With PBEsol, we obtain for Cd4S3Te [Cm] a reciprocal of the direction-averaged inverse hole effective mass of 0.215 mₑ.
With PBEsol, we obtain for orthorhombic Al4InAsSb4 [Imm2] a reciprocal of the direction-averaged inverse hole effective mass of 0.155 mₑ.
Calculations on cubic Ca2RbCsH6 [Fm-3m] with PBEsol yield a reciprocal of the direction-averaged inverse hole effective mass of 0.952 mₑ, a polycrystalline shear modulus in the Voigt-Reuss-Hill approximation of 20.43 GPa, a Young's modulus (Voigt–Reuss–Hill average) of 48.39 GPa, a highest phonon frequency at q = 0 for the cell used in the calculation of 1281 cm-1, an energy of mixing ΔE_mix (reference states: RbCaH3 and CsCaH3, both in space group Pm-3m) of 0.560 meV/atom and a Voigt-Reuss-Hill Poisson ratio ν_VRH of 0.184.
With r2SCAN+D3(BJ), we obtain for Ga6AlInSe4S4 [Cm] a reciprocal of the direction-averaged inverse hole effective mass of 0.390 mₑ.
With PBEsol, we obtain for monoclinic In2Hg4AuLiS8 [Pm] a reciprocal of the direction-averaged inverse hole effective mass of 1.941 mₑ, a polycrystalline shear modulus in the Voigt-Reuss-Hill approximation of 14.45 GPa, a Young's modulus (Voigt–Reuss–Hill average) of 39.10 GPa, a highest phonon frequency at q = 0 for the cell used in the calculation of 368.7 cm-1, a Voigt-Reuss-Hill Poisson ratio ν_VRH of 0.353 and a polycrystalline P-wave velocity of 3.150 km s⁻¹.
With r2SCAN+D3(BJ), we obtain for a 2D form of monoclinic CrAgO3F [C2/m] (1 layer) a reciprocal of the direction-averaged inverse hole effective mass of 1.496 mₑ.
Calculations on monoclinic Ga3In2Sc2N7 [Cm] with BEEF-vdW (remark: doubtful) yield a reciprocal of the direction-averaged inverse hole effective mass of 0.710 mₑ.
With PBEsol, we obtain for Cu2CdSiS2Se2 [Fmm2] a reciprocal of the direction-averaged inverse hole effective mass of 0.386 mₑ, a polycrystalline shear modulus in the Voigt-Reuss-Hill approximation of 27.69 GPa, a Young's modulus (Voigt–Reuss–Hill average) of 74.17 GPa, a Voigt-Reuss-Hill Poisson ratio ν_VRH of 0.339 and a polycrystalline P-wave velocity of 4.758 km s⁻¹.
Calculations on Ca5Bi2O2 [P4/mmm] with r²SCAN yield a reciprocal of the direction-averaged inverse hole effective mass of 0.222 mₑ, a polycrystalline shear modulus in the Voigt-Reuss-Hill approximation of 35.57 GPa, a Young's modulus (Voigt–Reuss–Hill average) of 87.89 GPa, an elastic stiffness c11 of 91.82 GPa, an elastic stiffness c12 of 53.84 GPa and an elastic stiffness c13 of 24.82 GPa.
With PBEsol+D3(BJ), we obtain for tetragonal Al2GaAsSb2 [I-4m2] a reciprocal of the direction-averaged inverse hole effective mass of 0.114 mₑ.
With r2SCAN+rVV10, we obtain for InGa5TeSe5 [Cm] a reciprocal of the direction-averaged inverse hole effective mass of 0.288 mₑ.
Calculations on monoclinic AgYCa2Se4 [P2/m] with vdW-DF yield a reciprocal of the direction-averaged inverse hole effective mass of 0.599 mₑ.
With r²SCAN, we obtain for triclinic Co3ZnTe4O12 [P-1] (remark: not the ground state) a reciprocal of the direction-averaged inverse hole effective mass of 3.724 mₑ, a polycrystalline shear modulus in the Voigt-Reuss-Hill approximation of 51.64 GPa, a Young's modulus (Voigt–Reuss–Hill average) of 131.6 GPa, a maximum spin magnetic moment on a single atom of 2.634 μB, an energy of mixing ΔE_mix (reference states: CoTeO3 and ZnTeO3, both in space group Pnma) of 0.140 meV/atom and a Voigt-Reuss-Hill Poisson ratio ν_VRH of 0.274.
Calculations on rhombohedral B5PAs3Sb [R3m] with PBEsol yield a reciprocal of the direction-averaged inverse hole effective mass of 0.291 mₑ, a polycrystalline shear modulus in the Voigt-Reuss-Hill approximation of 120.3 GPa, a Young's modulus (Voigt–Reuss–Hill average) of 278.5 GPa, an elastic stiffness c11 of 305.4 GPa and an elastic stiffness c12 of 54.98 GPa.
Calculations on VAlO3 [P21/m] with HISS (remark: not the ground state; doubtful) yield a reciprocal of the direction-averaged inverse hole effective mass of 2.792 mₑ.
With PBEsol, we obtain for triclinic BaAs2Te2Se6 [P-1] a reciprocal of the direction-averaged inverse hole effective mass of 0.377 mₑ, a polycrystalline shear modulus in the Voigt-Reuss-Hill approximation of 8.36 GPa, a Young's modulus (Voigt–Reuss–Hill average) of 22.18 GPa, a Voigt-Reuss-Hill Poisson ratio ν_VRH of 0.327 and a polycrystalline P-wave velocity of 2.492 km s⁻¹.